rhombohedral Mo₂MgO₇ in R-3, no. 148 | AFQMC on cohesion (with the RPA's size correction) | AFQMC atomization energy per atom 5.55 eV per atom | fraction of the cohesive energy due to electron correlation 53 %